Relaxed structures from a DFT study of interstitial Ni at the 30° Shockley partial in Ge (Fd-3m)

They can include metastable forms and reference structures, such as a clean host or a free molecule. Learned potentials proposed many of the starting structures, and made any amorphous part.

The defect in the dipole's cell (Ge576Ni), relaxed in r2SCAN:
577
Lattice="21.4749 -19.7064 0.976 20.3655 19.7064 -0.8394 0 0 16.0607" pbc="T T T"
Ge 12.515 9.424 -0.337
Ge 28.772 10.253 -0.28
Ge 17.225 6.144 -0.162
Ge 26.494 6.962 -0.191
Ge 26.472 9.412 -0.198
Ge 14.855 10.236 -0.213
Ge 14.883 12.706 -0.186
Ge 21.942 2.86 -0.055
Ge 17.279 3.686 -0.094
Ge 24.244 3.686 -0.083
Ge 24.188 6.14 -0.137
Ge 19.547 6.958 -0.134
Ge 19.527 9.417 -0.148
Ge 21.846 10.234 -0.145
Ge 21.854 12.693 -0.113
Ge 17.222 13.518 -0.121
Ge 24.169 13.513 -0.141
Ge 24.205 15.97 -0.074
Ge 17.28 15.979 -0.04
Ge 19.62 16.809 -0.019
Ge 19.745 -0.417 0.085
Ge 15.198 0.404 0.072
Ge 22.043 0.404 0.061
Ge 12.934 -0.43 0.153
Ge 12.969 -2.901 0.286
Ge 26.885 -2.855 0.252
Ge 29.336 -6.935 0.424
Ge 31.624 -3.579 0.405
Ge 10.747 -6.302 0.46
Ge 31.677 -6.075 0.536
Ge 10.74 -3.896 0.459
Ge 8.411 -7.023 0.585
Ge 6.142 -2.895 0.703
Ge 34.125 -2.857 0.902
Ge 6.203 -0.409 0.879
Ge 3.947 0.429 0.978
Ge 41.29 -0.424 1.114
Ge 39.004 0.418 1.175
Ge 4.233 2.887 1.204
Ge 34.379 -0.386 1.341
Ge 6.602 3.688 1.282
Ni 32.283 -1.464 1.429
Ge 6.649 6.156 1.368
Ge 34.57 3.765 1.488
Ge 34.588 6.205 1.537
Ge 8.998 6.943 1.579
Ge 11.348 10.274 1.64
Ge 32.265 2.996 1.705
Ge 13.713 6.136 1.747
Ge 29.959 7.009 1.672
Ge 29.944 9.448 1.695
Ge 9.599 -0.653 1.794
Ge 11.434 2.81 1.753
Ge 13.754 3.671 1.832
Ge 27.667 6.154 1.804
Ge 16.041 6.958 1.829
Ge 16.03 9.422 1.809
Ge 25.314 10.227 1.819
Ge 25.314 12.677 1.846
Ge 18.458 2.862 1.937
Ge 25.417 2.867 1.924
Ge 20.77 3.68 1.941
Ge 27.711 3.7 1.858
Ge 20.713 6.137 1.883
Ge 23.026 6.955 1.871
Ge 23.003 9.41 1.859
Ge 18.36 10.237 1.857
Ge 18.377 12.698 1.89
Ge 20.703 13.518 1.905
Ge 30.074 -0.384 1.989
Ge 25.552 0.411 2.014
Ge 20.754 15.977 1.981
Ge 23.076 16.807 1.959
Ge 16.286 -0.42 2.133
Ge 23.252 -0.417 2.058
Ge 11.748 0.383 2.133
Ge 18.585 0.407 2.09
Ge 18.764 -16.815 2.193
Ge 21.087 -15.985 2.173
Ge 21.139 -13.526 2.247
Ge 21.067 -3.69 2.207
Ge 16.42 -2.876 2.224
Ge 23.379 -2.871 2.212
Ge 16.528 -12.686 2.306
Ge 23.465 -12.707 2.263
Ge 16.526 -10.237 2.332
Ge 23.482 -10.245 2.295
Ge 18.837 -9.419 2.292
Ge 25.812 -9.43 2.343
Ge 18.813 -6.965 2.279
Ge 25.802 -6.965 2.322
Ge 14.172 -6.165 2.346
Ge 21.126 -6.146 2.267
Ge 14.128 -3.711 2.291
Ge 28.079 -3.668 2.307
Ge 28.132 -6.138 2.403
Ge 9.581 -3.01 2.433
Ge 30.418 -2.855 2.426
Ge 32.239 0.673 2.436
Ge 30.494 -10.276 2.509
Ge 11.896 -9.46 2.456
Ge 11.882 -7.021 2.48
Ge 32.853 -6.942 2.583
Ge 7.255 -6.217 2.612
Ge 7.277 -3.779 2.656
Ge 35.207 -6.173 2.798
Ge 7.578 0.375 2.803
Ge 35.27 -3.711 2.9
Ge 37.624 -2.895 2.962
Ge 2.831 -0.426 2.979
Ge 0.547 0.417 3.04
Ge 37.885 -0.433 3.179
Ge 35.63 0.423 3.304
Ge 7.801 2.824 3.271
Ge 35.7 2.903 3.455
Ge 10.176 6.082 3.624
Ge 33.432 7.011 3.565
Ge 10.172 3.585 3.686
Ge 31.104 3.878 3.686
Ge 31.096 6.287 3.689
Ge 12.511 6.939 3.726
Ge 12.516 9.425 3.68
Ge 28.789 10.236 3.733
Ge 26.505 6.967 3.82
Ge 26.478 9.418 3.815
Ge 14.856 10.233 3.809
Ge 14.882 12.702 3.842
Ge 14.949 2.854 3.884
Ge 28.875 2.88 3.858
Ge 17.272 3.678 3.923
Ge 24.252 3.684 3.929
Ge 17.218 6.138 3.854
Ge 24.199 6.139 3.875
Ge 19.541 6.955 3.882
Ge 19.526 9.415 3.866
Ge 21.846 10.235 3.87
Ge 21.861 12.694 3.9
Ge 17.219 13.517 3.904
Ge 24.179 13.514 3.871
Ge 24.226 15.973 3.936
Ge 28.915 0.405 3.999
Ge 21.949 2.862 3.958
Ge 17.28 15.979 3.992
Ge 19.614 16.807 4.009
Ge 19.793 -0.414 4.087
Ge 26.642 -0.414 4.076
Ge 15.073 0.401 4.121
Ge 22.091 0.407 4.062
Ge 22.219 -16.817 4.172
Ge 17.639 -15.975 4.228
Ge 24.559 -15.987 4.196
Ge 17.593 -3.695 4.231
Ge 24.558 -3.697 4.243
Ge 19.895 -2.87 4.203
Ge 12.766 -0.456 4.231
Ge 17.674 -13.519 4.294
Ge 24.619 -13.526 4.275
Ge 19.989 -12.7 4.265
Ge 26.959 -12.715 4.341
Ge 19.994 -10.242 4.296
Ge 15.368 -9.422 4.349
Ge 22.314 -9.426 4.299
Ge 15.345 -6.972 4.341
Ge 22.292 -6.968 4.284
Ge 24.614 -6.155 4.312
Ge 17.65 -6.149 4.287
Ge 12.97 -2.903 4.308
Ge 26.873 -2.861 4.281
Ge 13.069 -10.264 4.431
Ge 26.986 -10.245 4.365
Ge 29.334 -6.95 4.439
Ge 29.325 -9.433 4.488
Ge 10.7 -6.173 4.484
Ge 10.682 -3.71 4.491
Ge 31.693 -3.626 4.491
Ge 8.407 -7.023 4.601
Ge 31.677 -6.112 4.556
Ge 6.185 -2.925 4.709
Ge 6.4 -0.458 4.824
Ge 34.075 -2.862 4.882
Ge 4.098 0.407 4.942
Ge 32.293 0.644 4.976
Ge 41.229 -0.426 5.174
Ge 38.944 0.416 5.246
Ge 4.255 2.877 5.207
Ge 34.432 -0.427 5.265
Ge 6.616 3.678 5.277
Ge 6.657 6.149 5.372
Ge 34.585 3.786 5.483
Ge 32.29 3.003 5.608
Ge 34.591 6.22 5.551
Ge 9.002 6.938 5.59
Ge 29.954 7.014 5.736
Ge 29.943 9.452 5.736
Ge 11.348 10.263 5.663
Ge 11.403 2.792 5.783
Ge 13.701 6.124 5.767
Ge 27.661 6.155 5.824
Ge 16.035 6.946 5.847
Ge 16.03 9.411 5.825
Ge 25.313 10.224 5.834
Ge 30.254 -0.38 5.94
Ge 18.462 2.863 5.949
Ge 25.411 2.869 5.947
Ge 13.737 3.652 5.852
Ge 27.705 3.7 5.861
Ge 20.715 6.138 5.895
Ge 23.028 6.955 5.881
Ge 23.002 9.409 5.872
Ge 18.36 10.23 5.872
Ge 18.383 12.691 5.903
Ge 25.309 12.673 5.866
Ge 20.709 13.515 5.918
Ge 20.773 3.682 5.953
Ge 20.767 15.974 5.992
Ge 23.091 16.808 5.967
Ge 16.323 -0.421 6.098
Ge 23.221 -0.418 6.105
Ge 18.613 0.409 6.071
Ge 25.51 0.414 6.077
Ge 18.755 -16.817 6.219
Ge 21.08 -15.984 6.196
Ge 21.062 -3.691 6.225
Ge 16.424 -2.877 6.23
Ge 23.373 -2.873 6.228
Ge 21.134 -13.525 6.267
Ge 16.533 -12.681 6.316
Ge 23.46 -12.702 6.282
Ge 16.527 -10.232 6.347
Ge 23.481 -10.241 6.311
Ge 18.838 -9.417 6.309
Ge 18.81 -6.964 6.298
Ge 25.804 -6.961 6.336
Ge 21.123 -6.147 6.285
Ge 14.133 -3.714 6.312
Ge 28.099 -3.664 6.324
Ge 11.573 0.357 6.256
Ge 11.897 -9.465 6.442
Ge 25.812 -9.426 6.36
Ge 11.886 -7.028 6.442
Ge 14.178 -6.168 6.354
Ge 28.137 -6.136 6.414
Ge 30.436 -2.814 6.403
Ge 30.494 -10.282 6.525
Ge 32.843 -6.96 6.604
Ge 7.248 -6.224 6.633
Ge 9.549 -3 6.582
Ge 7.254 -3.787 6.704
Ge 35.186 -6.163 6.814
Ge 35.227 -3.692 6.909
Ge 2.9 -0.424 6.936
Ge 7.392 0.413 6.927
Ge 37.588 -2.888 6.979
Ge 0.615 0.417 7.01
Ge 37.744 -0.418 7.24
Ge 9.529 -0.647 7.257
Ge 7.765 2.846 7.305
Ge 35.442 0.447 7.358
Ge 35.656 2.915 7.474
Ge 10.167 6.084 7.644
Ge 33.431 7.016 7.583
Ge 10.154 3.59 7.708
Ge 31.152 3.707 7.695
Ge 31.137 6.168 7.699
Ge 12.507 6.935 7.745
Ge 12.517 9.417 7.698
Ge 28.772 10.253 7.748
Ge 26.494 6.962 7.836
Ge 26.472 9.411 7.83
Ge 14.856 10.233 7.819
Ge 14.883 12.703 7.845
Ge 14.964 2.853 7.896
Ge 28.865 2.894 7.868
Ge 17.279 3.685 7.936
Ge 24.242 3.688 7.946
Ge 17.226 6.142 7.869
Ge 24.188 6.141 7.892
Ge 19.547 6.958 7.896
Ge 19.528 9.416 7.883
Ge 21.847 10.233 7.886
Ge 21.856 12.692 7.918
Ge 17.222 13.515 7.91
Ge 24.17 13.513 7.889
Ge 29.058 0.446 7.951
Ge 21.94 2.86 7.975
Ge 17.281 15.977 7.991
Ge 24.208 15.97 7.957
Ge 19.622 16.808 8.013
Ge 19.742 -0.417 8.115
Ge 26.753 -0.411 8.057
Ge 15.198 0.404 8.102
Ge 22.04 0.405 8.089
Ge 22.236 -16.817 8.18
Ge 17.615 -15.983 8.247
Ge 24.574 -15.989 8.2
Ge 17.582 -3.693 8.248
Ge 19.883 -2.871 8.218
Ge 12.934 -0.43 8.183
Ge 17.661 -13.523 8.312
Ge 24.626 -13.528 8.283
Ge 19.98 -12.703 8.283
Ge 19.993 -10.244 8.312
Ge 22.314 -9.425 8.316
Ge 22.296 -6.966 8.299
Ge 17.638 -6.149 8.304
Ge 24.619 -6.149 8.326
Ge 24.562 -3.689 8.254
Ge 12.969 -2.901 8.316
Ge 26.884 -2.864 8.29
Ge 26.967 -12.723 8.351
Ge 26.987 -10.251 8.379
Ge 13.05 -10.244 8.449
Ge 15.361 -9.427 8.366
Ge 15.333 -6.977 8.36
Ge 29.324 -9.434 8.502
Ge 29.328 -6.949 8.455
Ge 10.748 -6.302 8.49
Ge 10.741 -3.896 8.489
Ge 31.668 -3.598 8.498
Ge 8.411 -7.023 8.614
Ge 31.664 -6.094 8.562
Ge 6.144 -2.896 8.734
Ge 34.04 -2.835 8.913
Ge 6.205 -0.41 8.909
Ge 3.95 0.428 9.007
Ge 41.295 -0.426 9.143
Ge 39.01 0.417 9.203
Ge 4.234 2.886 9.234
Ge 6.603 3.687 9.313
Ge 34.261 -0.386 9.378
Ge 6.648 6.155 9.399
Ge 34.563 3.769 9.525
Ge 34.584 6.208 9.569
Ge 8.997 6.94 9.611
Ge 32.257 3.001 9.747
Ge 29.955 7.014 9.703
Ge 29.942 9.452 9.726
Ge 11.347 10.268 9.673
Ge 9.6 -0.654 9.824
Ge 11.435 2.81 9.784
Ge 13.713 6.135 9.78
Ge 27.664 6.157 9.833
Ge 16.032 9.42 9.84
Ge 25.315 10.227 9.848
Ge 13.755 3.669 9.863
Ge 27.707 3.703 9.884
Ge 20.713 6.137 9.913
Ge 16.042 6.957 9.86
Ge 23.026 6.956 9.901
Ge 23.003 9.41 9.89
Ge 18.36 10.236 9.887
Ge 18.378 12.698 9.92
Ge 25.315 12.677 9.876
Ge 20.704 13.517 9.935
Ge 30.086 -0.392 10.043
Ge 25.542 0.413 10.043
Ge 18.458 2.861 9.968
Ge 25.414 2.868 9.953
Ge 20.77 3.681 9.971
Ge 20.755 15.976 10.011
Ge 23.078 16.806 9.989
Ge 23.244 -0.417 10.087
Ge 18.584 0.407 10.12
Ge 18.765 -16.817 10.224
Ge 21.088 -15.986 10.203
Ge 21.06 -3.691 10.235
Ge 23.369 -2.872 10.235
Ge 16.285 -0.42 10.163
Ge 11.749 0.383 10.164
Ge 21.138 -13.527 10.278
Ge 16.526 -12.687 10.336
Ge 23.465 -12.708 10.294
Ge 23.48 -10.247 10.326
Ge 18.836 -9.419 10.322
Ge 18.811 -6.965 10.309
Ge 21.124 -6.147 10.297
Ge 14.127 -3.711 10.322
Ge 28.077 -3.68 10.342
Ge 16.42 -2.876 10.255
Ge 16.525 -10.237 10.362
Ge 25.809 -9.433 10.373
Ge 25.796 -6.969 10.352
Ge 14.172 -6.164 10.377
Ge 28.124 -6.146 10.433
Ge 30.398 -2.82 10.422
Ge 32.237 0.643 10.383
Ge 30.493 -10.28 10.541
Ge 11.895 -9.458 10.487
Ge 11.881 -7.02 10.511
Ge 9.583 -3.011 10.464
Ge 32.843 -6.952 10.606
Ge 7.256 -6.218 10.643
Ge 7.278 -3.779 10.687
Ge 35.192 -6.167 10.817
Ge 7.579 0.375 10.833
Ge 35.236 -3.699 10.904
Ge 37.607 -2.897 10.983
Ge 2.835 -0.427 11.007
Ge 0.552 0.416 11.067
Ge 37.893 -0.438 11.204
Ge 35.636 0.4 11.3
Ge 7.801 2.823 11.302
Ge 35.698 2.886 11.479
Ge 33.428 7.013 11.596
Ge 10.172 3.584 11.717
Ge 31.097 3.886 11.72
Ge 10.177 6.081 11.655
Ge 31.091 6.293 11.721
Ge 12.516 9.424 11.712
Ge 12.511 6.939 11.758
Ge 26.504 6.97 11.849
Ge 26.478 9.42 11.845
Ge 14.854 10.238 11.834
Ge 28.788 10.237 11.765
Ge 14.95 2.853 11.915
Ge 28.865 2.894 11.888
Ge 17.219 6.138 11.885
Ge 24.198 6.141 11.906
Ge 19.541 6.955 11.912
Ge 19.526 9.415 11.897
Ge 21.846 10.235 11.901
Ge 14.877 12.71 11.863
Ge 21.861 12.694 11.931
Ge 17.217 13.518 11.93
Ge 24.18 13.514 11.901
Ge 28.896 0.424 12.019
Ge 21.948 2.862 11.988
Ge 17.272 3.678 11.954
Ge 24.25 3.685 11.959
Ge 17.269 15.979 12.016
Ge 24.226 15.973 11.966
Ge 19.608 16.808 12.033
Ge 19.79 -0.414 12.117
Ge 26.631 -0.411 12.101
Ge 22.087 0.408 12.092
Ge 22.222 -16.817 12.202
Ge 24.561 -15.987 12.226
Ge 19.894 -2.87 12.233
Ge 15.073 0.401 12.152
Ge 17.635 -15.98 12.256
Ge 17.671 -13.523 12.324
Ge 24.62 -13.526 12.305
Ge 19.986 -12.702 12.295
Ge 19.992 -10.244 12.326
Ge 22.312 -9.427 12.33
Ge 22.29 -6.969 12.314
Ge 24.611 -6.155 12.342
Ge 17.65 -6.149 12.318
Ge 17.593 -3.695 12.262
Ge 24.544 -3.697 12.265
Ge 12.971 -2.903 12.339
Ge 26.851 -2.861 12.297
Ge 12.766 -0.456 12.262
Ge 26.96 -12.715 12.371
Ge 26.985 -10.245 12.396
Ge 15.367 -9.421 12.38
Ge 15.345 -6.971 12.372
Ge 13.068 -10.263 12.461
Ge 29.325 -9.432 12.518
Ge 29.332 -6.948 12.468
Ge 10.7 -6.173 12.516
Ge 10.683 -3.71 12.523
Ge 31.67 -3.6 12.497
Ge 8.407 -7.022 12.633
Ge 31.67 -6.094 12.57
Ge 6.185 -2.925 12.739
Ge 34.058 -2.854 12.903
Ge 6.4 -0.458 12.855
Ge 4.098 0.407 12.973
Ge 32.304 0.635 12.95
Ge 41.236 -0.427 13.199
Ge 4.255 2.877 13.237
Ge 34.441 -0.424 13.276
Ge 38.953 0.414 13.269
Ge 6.616 3.679 13.307
Ge 6.657 6.15 13.403
Ge 34.585 3.779 13.506
Ge 32.29 2.988 13.624
Ge 34.591 6.215 13.577
Ge 9.002 6.94 13.621
Ge 11.345 10.274 13.689
Ge 11.403 2.793 13.814
Ge 13.701 6.124 13.798
Ge 29.954 7.016 13.769
Ge 29.943 9.453 13.769
Ge 30.253 -0.364 13.943
Ge 13.737 3.652 13.883
Ge 27.7 3.71 13.89
Ge 20.716 6.137 13.926
Ge 27.659 6.162 13.854
Ge 16.034 6.95 13.876
Ge 23.028 6.955 13.912
Ge 16.029 9.415 13.853
Ge 23.002 9.409 13.903
Ge 18.359 10.231 13.901
Ge 25.313 10.224 13.865
Ge 18.381 12.693 13.932
Ge 25.308 12.673 13.898
Ge 20.707 13.516 13.947
Ge 18.463 2.862 13.98
Ge 25.409 2.87 13.976
Ge 20.773 3.681 13.984
Ge 20.762 15.976 14.019
Ge 23.087 16.808 13.995
Ge 16.324 -0.422 14.129
Ge 23.218 -0.418 14.134
Ge 18.613 0.408 14.103
Ge 25.506 0.415 14.104
Ge 18.758 -16.818 14.246
Ge 21.082 -15.984 14.225
Ge 21.134 -13.525 14.297
Ge 16.532 -12.683 14.345
Ge 23.46 -12.702 14.313
Ge 23.48 -10.241 14.342
Ge 18.838 -9.418 14.339
Ge 18.81 -6.964 14.329
Ge 21.123 -6.147 14.316
Ge 14.134 -3.714 14.343
Ge 21.063 -3.691 14.256
Ge 28.068 -3.664 14.333
Ge 16.425 -2.877 14.261
Ge 23.372 -2.872 14.258
Ge 11.573 0.357 14.287
Ge 16.527 -10.234 14.377
Ge 25.811 -9.426 14.391
Ge 25.803 -6.961 14.366
Ge 14.178 -6.168 14.385
Ge 28.134 -6.133 14.442
Ge 30.386 -2.802 14.396
Ge 11.897 -9.464 14.474
Ge 11.886 -7.027 14.473
Ge 30.494 -10.28 14.555
Ge 32.839 -6.942 14.625
Ge 9.548 -2.999 14.613
Ge 7.248 -6.223 14.665
Ge 7.254 -3.787 14.735
Ge 35.186 -6.162 14.839
Ge 35.218 -3.693 14.918
Ge 37.584 -2.886 15.007
Ge 2.898 -0.424 14.967
Ge 0.612 0.417 15.041
Ge 7.391 0.413 14.958
Ge 9.528 -0.647 15.288
Ge 37.758 -0.417 15.259
Ge 7.764 2.846 15.336
Ge 35.463 0.449 15.357
Ge 35.664 2.916 15.495
Ge 33.434 7.011 15.61
Ge 10.154 3.591 15.738
Ge 31.152 3.695 15.713
Ge 10.167 6.086 15.674
Ge 31.141 6.16 15.728
Ge 12.506 6.94 15.774
Ge 14.964 2.853 15.926
Ge 28.86 2.901 15.894
Ge 29.06 0.458 15.959
Ge 26.757 -0.403 16.079
Ge 22.235 -16.817 16.21
Ge 24.574 -15.988 16.23
Ge 17.62 -15.98 16.274
Ge 17.664 -13.522 16.34
Ge 24.627 -13.527 16.313
Ge 19.982 -12.702 16.313
Ge 19.995 -10.243 16.342
Ge 22.315 -9.424 16.346
Ge 22.299 -6.964 16.33
Ge 17.639 -6.149 16.335
Ge 17.585 -3.693 16.28
Ge 24.564 -3.687 16.287
Ge 19.887 -2.872 16.251
Ge 26.968 -12.72 16.381
Ge 26.99 -10.247 16.409
Ge 15.361 -9.429 16.396
Ge 15.334 -6.978 16.39
Ge 24.622 -6.148 16.358
Ge 13.051 -10.247 16.478
Ge 29.327 -9.424 16.531
